Computed values

Compound; Case; Functional; Remark; Result
clean ruthenium (0001) surface; "reaction [C2H5O]* + HfI4 → I* + [C2H5O]HfI3 at a full inhibitor layer of ethanol (bound by EtOH → C2H5O* + ½ H2; 5.7 per nm²), 1.57 nm² supercell"; optB88-vdW//r2SCAN+rVV10; not checked against measurements; ΔE_rxn (separated reactants → adsorbed products) -1.71 eV
elementary step MoOF4* + Zn* → MoOF3* + ZnF* on Mo(110); -; rev-vdW-DF2; this method puts whole depositions too far uphill; reaction energy with each species adsorbed separately -0.27 eV